| Formula | Case | Method | Remark | Mean anion displacement relative to the cations [Å] | Mean effective charge of an anion over its switching displacement [e] |
|---|---|---|---|---|---|
| wz-AlN containing substitutional C and O at anion-site fractions of 4.17% and 4.17%, respectively | stress-free, Al48C2N44O2 cell, uniform polarization reversal through the layered hexagonal structure | r2SCAN+rVV10 | - | 1.174 | -2.97 |
| polar orthorhombic (Pca21) ZrO2 with La on 9.38% of the cation sites and V on 9.38% of the cation sites | stress-free, one quasi-random Zr26La3V3O64 cell, uniform polarization reversal with the polar and spacer layers swapping roles | r2SCAN+rVV10 | the polar phase is strongly distorted | 0.469 | -1.98 |
| vacancy-compensated Al-doped Pca2₁ ZrO₂ (Al on 12.5% of cation sites, vacancies on 3.12% of O sites) with the dopants filling adjacent cation planes normal to b in turn | stress-free, Zr28Al4O62 cell, uniform polarization reversal with oxygen crossing the cation planes, through Pbcm | r2SCAN+rVV10 | the polar phase is strongly distorted; includes an atom's hop to another site | 0.847 | -2.00 |
| polar orthorhombic (Pca21) Hf₀.₅Zr₀.₅O₂ with Er on 6.25% of the cation sites and compensating vacancies on 1.56% of the O sites | (001) film at 0% biaxial strain, one quasi-random Hf15Zr15Er2O63 cell, uniform polarization reversal with the polar and spacer layers swapping roles | r2SCAN+rVV10 | - | 0.535 | -1.96 |
| wurtzite-type GaN with lithium substituted on 2.08% and silicon on 4.17% of the cation sites | stress-free, one quasi-random Ga45Si2LiN48 cell, uniform polarization reversal through the layered hexagonal structure | r2SCAN+rVV10 | - | 1.269 | -2.97 |
| HfO₂:(Gd,F) in the polar Pca2₁ phase, 12.5% cation-site Gd and 6.25% anion-site F | stress-free, one quasi-random Hf28Gd4O60F4 cell, uniform polarization reversal through the tetragonal structure | r2SCAN+rVV10 | - | 0.557 | -1.83 |
| Pca21-phase Hf₀.₅Zr₀.₅O₂ with lanthanum on 6.25% of its cation sites, 1.56% of its O sites vacant to compensate and a further 3.12% vacant without compensation | stress-free, one quasi-random Hf15Zr15La2O61 cell, uniform polarization reversal with oxygen crossing the cation planes, through Pbcm | r2SCAN+rVV10 | - | 0.668 | -2.10 |
| polar orthorhombic (Pca21) HfO2 with Ca on 6.25% of the cation sites and compensating vacancies on 3.12% of the O sites | (111) film at +2% biaxial strain, one quasi-random Hf30Ca2O62 cell, uniform polarization reversal through the tetragonal structure | r2SCAN+rVV10 | the tetragonal structure is distorted | 0.438 | -1.94 |
| polar orthorhombic ZrO₂ (S.G. 29, Pca21), 1.56% O site vacancies, uncompensated | (111) film at +2% biaxial strain, Zr32O63 cell, uniform polarization reversal with the polar and spacer layers swapping roles | r2SCAN+rVV10 | - | 0.532 | -1.99 |
| polar orthorhombic (Pca21) ZrO₂ with Nd on 6.25% of the cation sites and compensating vacancies on 1.56% of the O sites | (111) film at 0% biaxial strain, one quasi-random Zr30Nd2O63 cell, uniform polarization reversal through the tetragonal structure | r2SCAN+rVV10 | - | 0.522 | -1.97 |
| polar orthorhombic (Pca21) Hf0.5Zr0.5O2 with Sr on 3.12% of the cation sites, compensating vacancies on 1.56% of the O sites and uncompensated vacancies on 1.56% of the O sites | stress-free, one quasi-random Zr16Hf15SrO62 cell, uniform polarization reversal through the tetragonal structure | r2SCAN+rVV10 | - | 0.525 | -1.98 |
| polar orthorhombic (Pca21) ZrO₂ with La on 6.25% of the cation sites and compensating vacancies on 1.56% of the O sites | (001) film at +1% biaxial strain, one quasi-random Zr30La2O63 cell, uniform polarization reversal with oxygen crossing the cation planes, through Pbcm | r2SCAN+rVV10 | - | 0.724 | -2.05 |